With r²SCAN+U, we obtain for monoclinic BaMn2O8P2 in C2 a mean Bader charge (Ba) of 1.71 e, a mean Bader charge (Mn) of 1.57 e, a mean Bader charge (P) of 3.86 e and a mean Bader charge (O) of -1.57 e.
With DFT (r2SCAN), we obtain for monoclinic Al4Sr3Zn2 in C2/m a mean Bader charge (Sr) of 1.31 e, a mean Bader charge (Zn) of -1.04 e and a mean Bader charge (Al) of -0.46 e.
With DFT (r2SCAN), we obtain for orthorhombic Ge4Ir5Sr2 in Fmmm a mean Bader charge (Sr) of 1.44 e, a mean Bader charge (Ir) of -0.86 e and a mean Bader charge (Ge) of 0.35 e.
With DFT (r2SCAN), we obtain for PdGaSn in F-43m a mean Bader charge (Pd) of -0.89 e, a mean Bader charge (Ga) of 0.37 e and a mean Bader charge (Sn) of 0.52 e.
Calculations on Sr4N2Te in Cmcm with r²SCAN+rVV10 yield a mean Bader charge (Sr) of 1.37 e, a mean Bader charge (N) of -2.00 e and a mean Bader charge (Te) of -1.49 e.
With DFT (r2SCAN), we obtain for monoclinic F8Pb2Tc in C2/m a mean Bader charge (Pb) of 1.66 e, a mean Bader charge (Tc) of 2.43 e and a mean Bader charge (F) of -0.72 e.
Calculations on orthorhombic LaRh3Sb in Cmcm with DFT (r2SCAN) yield a mean Bader charge (La) of 1.50 e, a mean Bader charge (Rh) of -0.59 e and a mean Bader charge (Sb) of 0.26 e.
With DFT (r2SCAN), we obtain for hexagonal InSb2Ti6 in P-62m a mean Bader charge (Ti) of 0.97 e, a mean Bader charge (In) of -1.98 e and a mean Bader charge (Sb) of -1.92 e.
With DFT (r2SCAN), we obtain for hexagonal Ge2Mg3Ru3Si in P-62m a mean Bader charge (Mg) of 1.63 e, a mean Bader charge (Ru) of -1.08 e, a mean Bader charge (Ge) of -0.95 e and a mean Bader charge (Si) of 0.26 e.
With DFT (r2SCAN), we obtain for trigonal Ag2Al2CaMg in P-3m1 a mean Bader charge (Ca) of 1.41 e, a mean Bader charge (Mg) of 1.57 e, a mean Bader charge (Ag) of -1.99 e and a mean Bader charge (Al) of 0.49 e.
With r²SCAN+rVV10, we obtain for rhombohedral As3La8NP3 in R-3m a mean Bader charge (La) of 1.59 e, a mean Bader charge (As) of -1.75 e, a mean Bader charge (P) of -1.82 e and a mean Bader charge (N) of -1.85 e.
With r²SCAN+rVV10, we obtain for rhombohedral CrP2S6 in R3 a mean Bader charge (Cr) of 1.41 e, a mean Bader charge (P) of 1.29 e and a mean Bader charge (S) of -0.66 e.
Calculations on cubic BrClTl2 in Fm-3m with r²SCAN+rVV10 yield a mean Bader charge (Tl) of 0.70 e, a mean Bader charge (Br) of -0.65 e and a mean Bader charge (Cl) of -0.74 e.
With DFT (r2SCAN), we obtain for tetragonal Al6CuLa2Zn in P4mm a mean Bader charge (La) of 1.36 e, a mean Bader charge (Cu) of -2.18 e, a mean Bader charge (Zn) of -1.76 e and a mean Bader charge (Al) of 0.21 e.
Calculations on Hf6Co16Si7 in Fm-3m with DFT (r2SCAN) yield a mean Bader charge (Hf) of 1.52 e, a mean Bader charge (Co) of -0.53 e and a mean Bader charge (Si) of -0.09 e.
Calculations on monoclinic Ag2HfNa2Se4 in C2/m with DFT (r2SCAN) yield a mean Bader charge (Na) of 0.87 e, a mean Bader charge (Ag) of 0.21 e, a mean Bader charge (Hf) of 2.13 e and a mean Bader charge (Se) of -1.07 e.
With DFT (r2SCAN), we obtain for monoclinic Lu5O12Ru2 in C2/m a mean Bader charge (Lu) of 2.22 e, a mean Bader charge (Ru) of 1.90 e and a mean Bader charge (O) of -1.24 e.
Calculations on tetragonal AlMg2Rh2 in P4/mbm with DFT (r2SCAN) yield a mean Bader charge (Mg) of 1.57 e, a mean Bader charge (Rh) of -2.39 e and a mean Bader charge (Al) of 1.65 e.
With r²SCAN+rVV10, we obtain for HgIn2Se4 in I-4 a mean Bader charge (Hg) of 0.40 e, a mean Bader charge (In) of 1.12 e and a mean Bader charge (Se) of -0.66 e.
With DFT (r2SCAN), we obtain for BaRh2Si2 in P21/c a mean Bader charge (Ba) of 1.31 e, a mean Bader charge (Rh) of -1.18 e and a mean Bader charge (Si) of 0.53 e.
Calculations on RbAt2F in P4/mmm with r²SCAN+rVV10 yield a mean Bader charge (Rb) of 0.87 e, a mean Bader charge (At) of -0.02 e and a mean Bader charge (F) of -0.82 e.
With r²SCAN+rVV10, we obtain for triclinic C15H11F2NO in P-1 a mean Bader charge (C) of 0.18 e, a mean Bader charge (H) of 0.11 e, a mean Bader charge (O) of -1.23 e, a mean Bader charge (N) of -1.23 e and a mean Bader charge (F) of -0.69 e.
Calculations on orthorhombic Mo13Ta3 in Amm2 with DFT (r2SCAN) yield a mean Bader charge (Ta) of 0.52 e and a mean Bader charge (Mo) of -0.12 e.
Calculations on orthorhombic NiSr4Zn3 in Pmm2 with DFT (r2SCAN) yield a mean Bader charge (Sr) of 1.21 e, a mean Bader charge (Ni) of -1.38 e and a mean Bader charge (Zn) of -1.15 e.
Calculations on monoclinic C18H12N2O2Pt in P21/c with r²SCAN+rVV10 yield a mean Bader charge (N) of -1.28 e, a mean Bader charge (H) of 0.07 e, a mean Bader charge (Pt) of 0.91 e, a mean Bader charge (C) of 0.17 e and a mean Bader charge (O) of -1.12 e.
Calculations on monoclinic InPO4·2H2O with DFT (r2SCAN) yield a mean Bader charge (In) of 2.13 e, a mean Bader charge (H) of 0.65 e, a mean Bader charge (P) of 3.88 e and a mean Bader charge (O) of -1.43 e.
Calculations on trigonal Ag3Au2Sc4 in P-3m1 with DFT (r2SCAN) yield a mean Bader charge (Sc) of 1.57 e, a mean Bader charge (Ag) of -0.89 e and a mean Bader charge (Au) of -1.81 e.
Calculations on HgCd2PuO6 in P1 with r²SCAN+U yield a mean Bader charge (Hg) of 1.06 e, a mean Bader charge (Cd) of 1.34 e, a mean Bader charge (Pu) of 2.67 e and a mean Bader charge (O) of -1.07 e.
With r²SCAN+rVV10, we obtain for orthorhombic C10H8CdCl2N2 in Pban a mean Bader charge (N) of -1.33 e, a mean Bader charge (H) of 0.10 e, a mean Bader charge (Cd) of 1.23 e, a mean Bader charge (C) of 0.20 e and a mean Bader charge (Cl) of -0.69 e.
Calculations on Ti3RuPd4 in P4/mmm with DFT (r2SCAN) yield a mean Bader charge (Ti) of 1.52 e, a mean Bader charge (Ru) of -1.34 e and a mean Bader charge (Pd) of -0.81 e.
With DFT (r2SCAN), we obtain for hexagonal La2Mg12Pt7 in P-6 a mean Bader charge (La) of 1.59 e, a mean Bader charge (Mg) of 1.52 e and a mean Bader charge (Pt) of -3.06 e.
With DFT (r2SCAN), we obtain for tetragonal GaIn2Ti9 in P4/mmm a mean Bader charge (Ti) of 0.58 e, a mean Bader charge (In) of -1.73 e and a mean Bader charge (Ga) of -1.77 e.